DFT results

We ran r2SCAN on Ga on Si's site next to interstitial F in diamond cubic Si in Fd-3m (charge 0) (remark: such values missed their lab check; one k-point can split like atoms by about 0.3 eV; the frozen core may make Si's shifts 10 to 20% too large) and found that its initial-state Si 2p core-level shift ΔE_B with respect to the perfect crystal for the atom at 2.5 Å from the defect centre is -0.40 eV, its Si 2p binding energy shift from the defect-free crystal in the initial-state approximation, for one atom 2.6 Å from the defect centre (lower value of 2 site types at this distance) is -0.39 eV, its initial-state Si 2p core-level shift (CLS, binding-energy scale) from pristine bulk for one atom in the shell 2.6 Å from the defect center, higher in value of the shell's 2 site classes is 0.88 eV, its initial-state Si 2p core-level shift ΔE_B with respect to the perfect crystal for the atom at 2.7 Å from the defect centre is -0.37 eV, its initial-state Si 2p core-level shift ΔE_B with respect to the perfect crystal for the atom at 3.7 Å from the defect centre is 0.01 eV and its silicon 2p initial-state chemical shift in binding energy, referenced to the perfect lattice and averaged over the 2 atoms in the lower-valued of 2 distinct sets lying 3.8 Å from the centre of the defect is -0.04 eV.
We ran r²SCAN on r²SCAN+rVV10 geometries on a Si atom (bonded to 3 O and C) of intact adsorbed Si(nPr)(OMe)3 on uncovered (111) face of copper (θ = 0.67 nm⁻²) and found that its Bader charge on Si in the ground state is 3.08 e, its final-state Bader charge of Si, including the core-hole charge is 2.90 e and its number of electrons gained by the adsorbate on core-hole formation from Bader analysis, which overestimates the charge transfer is 0.31.
When an atomic N overlayer on Si-terminated PtSi(011), with axes b < a < c (1.58 nm² of surface per periodic cell) is calculated with RPBE//rev-vdW-DF2 (remark: not checked against measurements; the surface itself rearranges; at best metastable in rev-vdW-DF2; may be far too high, as forms that rebuild the surface were set aside), the adlayer formation energy per adsorbate at 5.7/nm², with gas-phase N2 as the reference state is 0.81 eV and the adlayer formation energy per adsorbate at 8.2/nm², with gas-phase N2 as the reference state is 0.79 eV.
When an unsupported (001) film with a thickness of 1.7 nm, made of orthorhombic titanium disilicide in No. 70 (a < b < c setting, 8 atomic layers thick, ordered F adlayer on the top surface at 5.1 atoms/nm², T = 300 K, transport along [100]) is calculated with r2SCAN (remark: not checked against measurements), the ballistic conductance per unit width at E − E_F = -0.2 eV is 11.7 G₀/nm, the ballistic conductance per unit width at E − E_F = -0.1 eV is 10.7 G₀/nm, the ballistic conductance per unit width at E − E_F = +0.1 eV is 9.90 G₀/nm and the ballistic conductance per unit width at E − E_F = +0.2 eV is 10.6 G₀/nm.
When an O atom (bonded to 4 Zn; 2.85 Å from the defect) at an O vacancy holding one H (charge -1; as H on metal; the missing O was bonded to 2 Ga and 1 Zn; nearest metals Zn at 1.6 Å, Ga at 1.8 Å, Zn at 3.0 Å, Ga at 3.2 Å and Zn at 3.3 Å) in amorphous Ga-Zn mixed oxide with a molar Ga-to-Zn ratio of 1:2 is calculated with r2SCAN (remark: such values missed their lab check; a learned potential made the glass; metals trap two of the electrons, and in HSE06 such forms are almost never as stable as charge +1), the C_Q (e²qQ/h) of ¹⁷O is -2.01 MHz and the quadrupole asymmetry parameter η is 0.45.
When thermal ALD of RuSi on Ru/Si-terminated CsCl-type RuSi(110) from RuCl4, then SiH3N(CH3)2 (doses: 10 Pa for 2 s then 100 Pa for 10 s, with 5 s purges) is calculated with a mean-field microkinetic model on r²SCAN+rVV10//rev-vdW-DF2 (worse than guessing on published processes) (remark: this model missed its lab check; growth from the precursor alone may be false; some by-products' volatility is assumed; the precursor may be bound too weakly, as this method favours another spin; saturation is unsure, as dense layers rebuild the surface; self-limited growth, off the film's composition, with solid C favoured), the net Ru GPC at 200 °C is 2.4 atoms/nm² and the net Si GPC at 200 °C is 3.6 atoms/nm².
We ran ωB97M-V//ωB97X-D3(BJ) on the gas-phase dissociative ionization e⁻ + SiMe2(SiMe3) → SiMe2⁺ + SiMe3 + 2 e⁻ (remark: not checked against measurements) and found that its thermodynamic threshold (T = 0 K) is 10.00 eV.
We ran rev-vdW-DF2//r²SCAN+rVV10 on the reaction Mo(NtBu)2(NMe2)2 → Mo(NtBu)(NMe2)2* + NtBu* (Mo(NtBu)2(NMe2)2 = bis(tert-butylimido)bis(dimethylamido)molybdenum) at a full inhibitor layer of trimethoxy(propyl)silane (bound by Si(nPr)(OMe)3 → SiC5H13O2* + CH2O* + ½ H2; 2.0 per nm²), less one molecule per cell, on clean (110) facet of Mo (cell footprint 1.54 nm²) (remark: not checked against measurements; a structure isn't fully relaxed; the inhibitors move aside, over an unknown barrier; the top may be a constrained point on the way into the layer) and found that its E_TS relative to the separated reactants is 3.25 eV and its change in transition-state energy on inhibition, inhibited minus uninhibited, most favourable site on each surface is 7.45 eV.
We ran transition-state theory with Eckart tunneling on ωB97M-V//ωB97X-D3(BJ) on the gas-phase reaction WF6 + Si(NH2)(OSiH3)3 → W(NHSi(OSiH3)3)F5 + HF (second reactant: a molecular model of an amino group on oxide; surface modeled: silicon oxynitride) (remark: not checked against measurements) and found that its log₁₀ of the rate coefficient in cm³ molecule⁻¹ s⁻¹ at 100 °C in the high-pressure limit is -29.0, its log₁₀ of the rate coefficient in cm³ molecule⁻¹ s⁻¹ at 200 °C in the high-pressure limit is -26.3, its log₁₀ of the rate coefficient in cm³ molecule⁻¹ s⁻¹ at 300 °C in the high-pressure limit is -24.6 and its log₁₀ of the rate coefficient in cm³ molecule⁻¹ s⁻¹ at 400 °C in the high-pressure limit is -23.4.
When a C atom (bonded to 3 H and C) of intact adsorbed HexSH on amorphous HfO2 with 6.7 OH groups/nm² (θ = 0.84 nm⁻²) is calculated with r²SCAN+rVV10 (remark: one small patch, and a learned potential made the glass), the interatomic distance between bonded C and H atoms is 1.09 Å, the bonded C–C distance is 1.52 Å and the vertical position with respect to the top non-H surface atom prior to adsorption is 0.3 Å.
We ran HSE06 on Mg at the Si position adjacent to the H interstitial in α-quartz silicon dioxide (charge 0, spin 1/2, about C1 symmetry, nucleus: O with 2 Si at 1.61 to 1.62 Å, 5.06 Å from the atom with the most spin) and found that its atomic p spin population ρ_p (PAW sphere) is 0.029 electrons.
We ran r2SCAN on rock-salt hafnium mononitride (remark: not checked against measurements) and found that its G/A (ballistic) across (001) is 1.07 ×10¹⁵ S/m², its G/A (ballistic) across (110) is 1.16 ×10¹⁵ S/m², its G/A (ballistic) across (111) is 1.19 ×10¹⁵ S/m² and its ⟨G/A⟩ in the ballistic limit, averaged over all plane normals is 1.14 ×10¹⁵ S/m².